First-principles data

When Ca2MgN2 [I4/mmm] is calculated with r2SCAN, the computed E_gap is 0.00 eV.